Simulation summary

We ran r²SCAN on GaRh$_{4}$La$_{2}$Ge$_{3}$ (P$\bar{4}$m2, no. 115) and found that its electrons per atom (filled shells, Ge 4p) is 2.7 and its band centre from the Fermi level (filled shells, Ge 4p) is -3.43 eV. When Os$_{2}$BiK$_{3}$O$_{9}$ (P$\bar{3}$m1, no. 164) is calculated with r²SCAN, the electrons per atom (filled shells, K 3p) is 6.0, the band centre from the Fermi level (filled shells, K 3p) is -12.90 eV, the electrons per atom (filled shells, Bi 6s) is 1.7, the band centre from the Fermi level (filled shells, Bi 6s) is -8.53 eV, the electrons per atom (filled shells, Bi 6p) is 1.1 and the band centre from the Fermi level (filled shells, Bi 6p) is -5.65 eV. When potassium tetrachlorogallate (Pnma, no. 62) is calculated with r2SCAN+rVV10, the electrons per atom (filled shells, K 3p) is 6.0, the band centre from the valence band top (filled shells, K 3p) is -11.13 eV, the electrons per atom (filled shells, Ga 4s) is 0.8, the band centre from the valence band top (filled shells, Ga 4s) is -7.42 eV, the electrons per atom (filled shells, Ga 4p) is 1.5 and the electrons per atom (filled shells, Cl 3p) is 5.5. When burnsite (KCu$_{7}$CdO$_{8}$Se$_{2}$Cl$_{9}$) is calculated with r2SCAN+U, the electrons per atom (filled shells, O 2p) is 5.0, the band centre from the valence band top (filled shells, O 2p) is -3.46 eV, the electrons per atom (filled shells, Se 4p) is 2.1, the band centre from the valence band top (filled shells, Se 4p) is -5.28 eV, the electrons per atom (filled shells, Cl 3p) is 5.7 and the band centre from the valence band top (filled shells, Cl 3p) is -1.66 eV. We ran r²SCAN on ordered Ag$_{3}$Ga$_{0.5}$Al$_{0.5}$ (R$\bar{3}$, no. 148) and found that its electrons per atom (filled shells, Ag 4d) is 9.8, its band centre from the Fermi level (filled shells, Ag 4d) is -5.02 eV, its electrons per atom (filled shells, Ga 4s) is 1.5, its band centre from the Fermi level (filled shells, Ga 4s) is -6.17 eV, its electrons per atom (filled shells, Ga 4p) is 2.5 and its band centre from the Fermi level (filled shells, Ga 4p) is -3.10 eV. When TiGeO$_{3}$ (R$\bar{3}$, no. 148) is calculated with r2SCAN+U+rVV10, the electrons per atom (filled shells, O 2p) is 4.9 and the band centre from the valence band top (filled shells, O 2p) is -4.44 eV. When Zn$_{4}$PtTi$_{5}$ (P4/mmm, no. 123) is calculated with r²SCAN, the electrons per atom (filled shells, Ti 3d) is 3.1, the band centre from the Fermi level (filled shells, Ti 3d) is -1.65 eV, the electrons per atom (filled shells, Pt 5d) is 8.9, the band centre from the Fermi level (filled shells, Pt 5d) is -4.29 eV, the electrons per atom (filled shells, Zn 3d) is 9.9 and the band centre from the Fermi level (filled shells, Zn 3d) is -7.40 eV. We ran r²SCAN on Ca2Pt4Ga3As (P-4m2) and found that its electrons per atom (filled shells, Pt 5d) is 9.0, its band centre from the Fermi level (filled shells, Pt 5d) is -3.78 eV, its electrons per atom (filled shells, Ga 4s) is 1.3, its band centre from the Fermi level (filled shells, Ga 4s) is -6.95 eV, its electrons per atom (filled shells, Ga 4p) is 2.3 and its band centre from the Fermi level (filled shells, Ga 4p) is -3.63 eV. We ran r²SCAN on CoPrLi$_{2}$H$_{8}$ (P$\bar{3}$m1, no. 164) and found that its electrons per atom (filled shells, Pr 5d) is 1.8, its band centre from the valence band top (filled shells, Pr 5d) is -2.69 eV, its electrons per atom (filled shells, Co 3d) is 8.0, its band centre from the valence band top (filled shells, Co 3d) is -1.45 eV, its electrons per atom (filled shells, H 1s) is 1.3 and its band centre from the valence band top (filled shells, H 1s) is -3.14 eV. We ran r²SCAN on K$_{2}$AlF$_{5}$·H$_{2}$O (Cmcm, no. 63) and found that its electrons per atom (filled shells, H 1s) is 0.3, its band centre from the valence band top (filled shells, H 1s) is -5.54 eV, its electrons per atom (filled shells, F 2p) is 5.7 and its band centre from the valence band top (filled shells, F 2p) is -2.19 eV. We ran r²SCAN on CoRhPt (I4mm) and found that its electrons per atom (filled shells, Co 3d) is 7.6, its band centre from the Fermi level (filled shells, Co 3d) is -3.09 eV, its electrons per atom (filled shells, Rh 4d) is 8.3, its band centre from the Fermi level (filled shells, Rh 4d) is -2.83 eV, its electrons per atom (filled shells, Pt 5d) is 9.0 and its band centre from the Fermi level (filled shells, Pt 5d) is -3.66 eV. We ran r²SCAN on Tb₂FeC₄ (Ibam, no. 72) and found that its electrons per atom (filled shells, Tb 5d) is 1.9, its band centre from the Fermi level (filled shells, Tb 5d) is -3.70 eV, its electrons per atom (filled shells, Fe 3d) is 6.8, its band centre from the Fermi level (filled shells, Fe 3d) is -2.07 eV, its electrons per atom (filled shells, C 2p) is 3.2 and its band centre from the Fermi level (filled shells, C 2p) is -4.70 eV. We ran r²SCAN on CoHfSc (C2/m, no. 12) and found that its electrons per atom (filled shells, Sc 3d) is 1.9, its band centre from the Fermi level (filled shells, Sc 3d) is -1.65 eV, its electrons per atom (filled shells, Hf 5d) is 3.1, its band centre from the Fermi level (filled shells, Hf 5d) is -2.00 eV, its electrons per atom (filled shells, Co 3d) is 7.9 and its band centre from the Fermi level (filled shells, Co 3d) is -2.17 eV. When CaLaZn2Ga2 (P-3m1) is calculated with r²SCAN, the electrons per atom (filled shells, Ga 4s) is 1.4, the band centre from the Fermi level (filled shells, Ga 4s) is -6.12 eV, the electrons per atom (filled shells, Ga 4p) is 3.1 and the band centre from the Fermi level (filled shells, Ga 4p) is -1.66 eV. When C$_{15}$H$_{8}$Br$_{2}$N$_{2}$ (P$\bar{1}$, no. 2) is calculated with r2SCAN+rVV10, the electrons per atom (filled shells, Br 4p) is 5.0 and the band centre from the valence band top (filled shells, Br 4p) is -2.50 eV. When C2H5N11O2 (P-1) is calculated with r2SCAN+rVV10, the electrons per atom (filled shells, N 2p) is 3.2 and the band centre from the valence band top (filled shells, N 2p) is -5.23 eV. When quaternary Heusler CoFeVSi is calculated with r²SCAN, the electrons per atom (filled shells, Si 3p) is 3.2 and the band centre from the Fermi level (filled shells, Si 3p) is -4.81 eV. We ran r²SCAN on Ba$_{2}$AgP$_{2}$O$_{8}$ (C2/m, no. 12) and found that its electrons per atom (filled shells, Ag 4d) is 9.4, its band centre from the valence band top (filled shells, Ag 4d) is -3.25 eV, its electrons per atom (filled shells, Ba 5p) is 5.9, its band centre from the valence band top (filled shells, Ba 5p) is -10.78 eV, its electrons per atom (filled shells, P 3p) is 1.0 and its band centre from the valence band top (filled shells, P 3p) is -5.29 eV. We ran r²SCAN on SnIn$_{3}$Ir (C2/m, no. 12) and found that its electrons per atom (filled shells, Ir 5d) is 8.2, its band centre from the Fermi level (filled shells, Ir 5d) is -2.69 eV, its electrons per atom (filled shells, In 5s) is 1.2, its band centre from the Fermi level (filled shells, In 5s) is -5.10 eV, its electrons per atom (filled shells, In 5p) is 1.8 and its band centre from the Fermi level (filled shells, In 5p) is -3.56 eV. We ran r2SCAN+rVV10 on Cs2NbAtBr5 (Fmm2) and found that its electrons per atom (filled shells, Cs 5p) is 6.0, its band centre from the valence band top (filled shells, Cs 5p) is -8.20 eV, its electrons per atom (filled shells, Nb 4d) is 3.7, its electrons per atom (filled shells, At 6p) is 5.4, its band centre from the valence band top (filled shells, At 6p) is -1.83 eV and its electrons per atom (filled shells, Br 4p) is 5.4. When Ba6AgIn2N (P21/c) is calculated with r²SCAN, the electrons per atom (filled shells, In 5p) is 3.1, the band centre from the Fermi level (filled shells, In 5p) is -0.64 eV, the electrons per atom (filled shells, N 2p) is 4.8 and the band centre from the Fermi level (filled shells, N 2p) is -1.91 eV. We ran r²SCAN on PaTlK$_{2}$F$_{8}$ (I$\bar{4}$m2, no. 119) and found that its electrons per atom (filled shells, Pa 6d) is 1.3, its band centre from the valence band top (filled shells, Pa 6d) is -4.08 eV, its electrons per atom (filled shells, Pa 5f) is 1.3, its band centre from the valence band top (filled shells, Pa 5f) is -3.01 eV, its electrons per atom (filled shells, F 2p) is 5.5 and its band centre from the valence band top (filled shells, F 2p) is -2.83 eV. We ran r2SCAN+U on CoK$_{2}$Si$_{4}$O$_{10}$ (P$\bar{1}$, no. 2) and found that its electrons per atom (filled shells, K 3p) is 6.0, its band centre from the valence band top (filled shells, K 3p) is -12.50 eV, its electrons per atom (filled shells, Co 3d) is 7.2, its band centre from the valence band top (filled shells, Co 3d) is -2.31 eV, its electrons per atom (filled shells, Si 3p) is 0.9 and its band centre from the valence band top (filled shells, Si 3p) is -6.04 eV. When C$_{24}$H$_{12}$N$_{2}$S$_{2}$ (P$\bar{1}$, no. 2) is calculated with r2SCAN+rVV10, the electrons per atom (filled shells, C 2p) is 2.7, the band centre from the valence band top (filled shells, C 2p) is -4.92 eV, the electrons per atom (filled shells, H 1s) is 0.7, the band centre from the valence band top (filled shells, H 1s) is -5.97 eV, the electrons per atom (filled shells, N 2p) is 3.5 and the band centre from the valence band top (filled shells, N 2p) is -3.87 eV.